Computed values

Compound & Space group & Case & Method & Calculated band gap E$_g$ [eV] \\
\hline
C$_4$H$_2$N$_2$O$_4$ & P2$_1$/c, no. 14 & at 3 GPa & HSE06+D3(BJ) & 3.66 \\
V$_4$CrRu & P4/mmm, no. 123 & - & r2SCAN & 0.00 \\